According to r2SCAN with half a core hole, an O atom (neighbours Ga at 1.88 Å (which has 4 O), In at 2.18 Å (5 O), In at 2.25 Å (4 O), In at 2.34 Å (5 O); 2.6 Å from the defect) at an O vacancy (charge 0; the missing O was bonded to 3 In; nearest metals In at 1.9 Å, In at 2.0 Å, In at 2.6 Å, Ga at 2.7 Å and Ga at 3.2 Å) in amorphous In-Ga-Zn-O (In:Ga:Zn = 2:1:3) (remark: such values missed their lab check; a learned potential made the glass) has a shift of the onset of the O K-edge absorption (relative to the same atom without the defect) of -0.37 eV and a shift of the centroid of the O K-edge absorption (relative to the same atom without the defect) of -0.29 eV. At the LAK with a full core hole on r2SCAN geometries level, an O atom (neighbours Zn at 1.94 Å (which has 4 O), Zn at 2.03 Å (4 O), Zn at 2.11 Å (4 O), In at 2.13 Å (6 O); 3.46 Å from the defect) at an O vacancy (charge +2; the missing O was bonded to 2 In and 2 Zn; nearest metals Zn at 2.1 Å, In at 2.2 Å, In at 2.3 Å, Zn at 2.5 Å and Ga at 2.7 Å) in a-InGaZnO4 (cooling rate 3 K/ps) (remark: such values missed their lab check; a learned potential made the glass; includes a lasting rearrangement of the glass) shows a shift of the onset of the O K-edge absorption (relative to the same atom without the defect) of 0.34 eV and a shift of the centroid of the O K-edge absorption (relative to the same atom without the defect) of -0.15 eV. At the r2SCAN with half a core hole level, an O atom (neighbours Ga at 1.85 Å (which has 4 O), Ga at 1.87 Å (3 O), Zn at 2.17 Å (6 O); 2.92 Å from the defect) at an O vacancy (charge 0; the missing O was bonded to 2 Ga and 1 Zn; nearest metals Ga at 1.5 Å, Ga at 1.7 Å, Zn at 2.2 Å, Ga at 3.2 Å and Ga at 3.3 Å) in amorphous Ga-Zn-O with Ga:Zn = 2:1 (remark: such values missed their lab check; a learned potential made the glass) shows a shift of the onset of the O K-edge absorption (relative to the same atom without the defect) of -1.28 eV and a shift of the centroid of the O K-edge absorption (relative to the same atom without the defect) of 0.05 eV.